Calculated properties

PBEsol on rescaled r2SCAN geometries gives brittle cleavage along a (111) sheet of Ga solutes occupying Al lattice sites in Al in #225 (3.63 Ga atoms/nm² (1 per 4 primitive surface cells), charge-neutral supercell, cleaved between atomic layers 2.30 Å apart) (remark: the same calculation in r2SCAN missed its lab check) a change in the relaxed work of separation per Ga atom (its segregation energy from the crystal to the new surface, negative if it embrittles) of -0.20 eV and a relative change in the relaxed work of separation (from the pure crystal's) of -6.0 %.